Simulation summary

We ran DFT-r2SCAN on an O atom (neighbours Ga at 1.84 Å (which has 4 O), Zn at 1.96 Å (4 O), In at 2.16 Å (5 O), Zn at 2.18 Å (5 O)) in amorphous InGaZnO4 of low density (5.53 g/cm³) (defect-free, quenched sample 6) (remark: not checked against measurements; a learned potential made the glass) and found that its initial-state chemical shift of the O 1s binding energy from its mean in the defect-free film is 0.27 eV.